{"formula": "Ga3Al2InPAs5", "sg": "Cm", "xc": "TPSS", "remark": "doubtful: it includes the strain energy of another functional's geometry", "energy of mixing from InAl5PAs5 and InGa5PAs5 in the Cm structure [meV/atom]": 1.012}